Calculated properties

CaLa₂GeN (space group P4/mmm, No. 123) by DFT-r2SCAN (remark: without LO-TO splitting) => highest phonon wavenumber at q = 0 (without LO–TO splitting) 338 cm-1
Al₂Se₃ (space group P3m1, No. 156) by HSE06+D3(BJ) => calculated band gap Eg 2.18 eV [measured: Al2Se3 (wurtzite, P63mc): band gap 3.1 eV (298 K)]
ordered BaS₀.₂₅Se₀.₇₅ (space group R-3m, No. 166) by DFT-r2SCAN (remark: without LO-TO splitting) => highest phonon wavenumber at q = 0 (without LO–TO splitting) 213 cm-1
Ga₄N₂PAs (space group I-4, No. 82) by DFT-r2SCAN => lowest zone-center optical phonon frequency (negative if imaginary) 121.5 cm-1, isotropic average of the lattice thermal conductivity tensor at 300 K 44.36 W/mK, lattice contribution to the thermal conductivity normal to the c axis at 300 K 45.46 W/mK, lattice contribution to the c-axis thermal conductivity at 300 K 42.15 W/mK, directionally averaged lattice thermal conductivity at 300 K without isotope scattering 45.84 W/mK
Ag₃RbS₂ (space group P-4m2, No. 115), at 0.5 GPa by DFT-r2SCAN => a-axis lattice constant 4.664 Å, cell length c 6.464 Å, density 5.590 g/cm3, average nearest-neighbor distance 2.793 Å, average distance from the Ag site to its 4 nearest neighbors 2.793 Å
K2MgZrS4 (space group P2/m) by DFT-PBEsol => lowest zone-center optical phonon frequency (negative if imaginary) 73.86 cm-1
HfMoNiSi₂ (space group I-4m2, No. 119) by PET-OMat-S (machine-learned potential) => lowest zone-center optical phonon frequency (negative if imaginary) 54.64 cm-1
V2Mn3Al (space group Cmmm), +1.6% uniaxial strain along [100], other dimensions held by DFT-r2SCAN (remark: doubtful) => average DOS within approximately ±0.2 eV of the Fermi level 0.343 states/eV per atom, electron spin polarization in an energy window around EF 48.51 %, maximum atom-resolved spin moment 3.197 μB, energy relative to the unstrained structure 2.503 meV per atom, applied uniaxial stress (σ > 0 for tension) 3.648 GPa
hexagonal CdSe, -0.8% (11-20) biaxial strain by PET-OMAD-S (machine-learned potential) => energy relative to the unstrained structure 0.770 meV per atom, average in-plane stress (σxx + σyy)/2 (tensile > 0) -0.532 GPa
AlHfZn (space group I4mm) by DFT (LDA) => V/N 16.2 A^3/atom
SnGe₂Sb₂Te₆ (space group R3m, No. 160), at 6 GPa by rVV10 => V/N 28.6 A^3/atom
wurtzite BeS by TPSS => calculated direct band gap 5.397 eV
Rb₆OTe₂ (space group Fm-3m, No. 225), with the lattice vectors of Cs₆OTe₂ by DFT-r2SCAN => relative permittivity εr (electronic contribution, averaged over directions) 3.744, polarization-averaged long-wavelength refractive index 1.935, optical birefringence (extraordinary minus ordinary) 0.000
LuZrCu2Ga2 (space group P-6m2) by DFT-HSE06 => average DOS within approximately ±0.2 eV of the Fermi level 0.579 states/eV per atom
ordered In₀.₅Ga₀.₅Se (space group Pmn2₁, No. 31) by N12 (remark: doubtful: it relaxed to a cell whose proportions differ from the given one's by over 8%) => electron effective mass m* 0.29 m_0
Cu₂InBSe₄ (space group I-4, No. 82) by DFT-PBEsol (remark: doubtful) => static k value 13.8